## clean Ta(110), surface Ta atom (bonded to 10 Ta, and to Si of the adsorbate; level with the adsorbate-free surface's top heavy atom) beside the adsorbed product of the step SiHMe3 → SiMe3* + H*, at a coverage of 0.81/nm²
RPBE ΔSCF on r2SCAN+rVV10 geometries results
remark: its lab check passed, but had no case like this; the product may have lower forms
BE(Ta 4f7/2) relative to the Fermi edge with single-line experimental calibration: 21.88 eV
tantalum 4f7/2 core-electron binding energy shift (ΔCEBE) from the same level in the substrate: 0.32 eV